compound & space group & case & theory & remark & result \\
\hline
an isolated pair of neutral Mo and Tc atoms & - & lowest electronic state found, relative to the separate atoms & scalar-relativistic PBE0 & not checked against measurements & interaction energy (1.3 Å apart) 33.48 eV; interaction energy (1.4 Å apart) 17.48 eV; interaction energy (1.5 Å apart) 7.842 eV; interaction energy (1.6 Å apart) 2.383 eV; interaction energy (1.8 Å apart) -1.838 eV; interaction energy (2 Å apart) -2.475 eV \\
first saddle point along the Ge–Sn bond-breaking path for Ge(OH)₃-SnH₃ (GeSn cluster model) + H2O in the aqueous phase & - & 3 further explicit waters, in pure water, associative path; at this point: Ge-O forms and 2 H transfers & ωB97M-V/SMD//B3LYP-D4 & - & Ge-Sn Wiberg bond order (bond to the leaving group) 0.87; intrinsic atomic orbital charge on the central Ge 1.25 e; intrinsic atomic orbital charge on the leaving Sn 0.51 e; Ge-O Wiberg bond order (forming bond) 0.46 \\
TaF(NH₂)⁺ + F + 2e⁻ channel in electron ionization of gaseous TaF₂(NH₂) & - & - & CCSD(T)//ωB97X-D3(BJ) & not checked against measurements; a ground state's spin is unsure & thermochemical threshold energy at 0 K 13.89 eV \\
amorphous Al₂O₃ with 7.2 OH/nm² & - & reaction O-H* + MoOCl4 → O-MoOCl3* + HCl, lateral cell area: 1.11 nm² & HSE06-D3(BJ)//r²SCAN+rVV10 & not checked against measurements; one patch of a glass that a learned potential made; other bonds change too; the slab has a lower form & reaction energy (from the separated reactants to the adsorbed products) -1.90 eV; reaction energy (from the separated reactants to the separated products) -1.36 eV; desorption energy of the gaseous product 0.54 eV \\
Zn/Si co-substituted Al₀.₇₅Sc₀.₂₅N in the layered hexagonal phase, kept flat, with cation-site fractions of 2.08% and 2.08%, respectively & - & cell and ions relaxed to zero stress, single Al₃₄Sc₁₂SiZnN₄₈ SQS cell & DFT (LDA) & not checked against measurements & energy relative to the wurtzite phase 76.2 meV per formula unit \\
4H-SiC & P63mc & interstitial C next to interstitial C, 4H polytype, charge +1, spin 1/2, about Cs symmetry, nucleus: C with 1 C at 1.43 Å and 3 Si at 1.83 to 1.86 Å, 2.38 Å from the atom with the most spin & DFT-HSE06 & - & isotropic ¹³C hyperfine coupling a 9.25 MHz; axial ¹³C hyperfine coupling b (A∥ = a + 2b) 9.99 MHz; net spin on the atom (in its Voronoi cell) 0.082 electrons; net s spin on the atom (in its PAW sphere) 0.003 electrons; net p spin on the atom (in its PAW sphere) 0.054 electrons \\
low-density amorphous InGaZnO₄ (5.53 g/cm³) & - & In atom (bonded to 6 O; to 5 O without the defect; 2.70 Å from the defect) at interstitial H (charge -1; as a hydroxyl; nearest metals In at 2.5 Å, In at 2.7 Å, Zn at 2.7 Å, In at 2.7 Å and In at 2.9 Å) & HSE06 on r²SCAN geometries & such values missed their lab check, which had only other elements; a learned potential made the glass; metals trap two of the electrons, and in HSE06 such forms are almost never as stable as charge +1; includes a lasting rearrangement of the glass & quadrupole coupling C_Q of ¹¹⁵In -212 MHz \\
Cu & Fm-3m & Mn-H pair (Mn on Cu's site and interstitial H), 108-site supercell, 3.13 Å apart, sharing 3 host neighbours, H beside 6 Cu & DFT-r2SCAN & - & shortest H-Cu distance 1.83 Å \\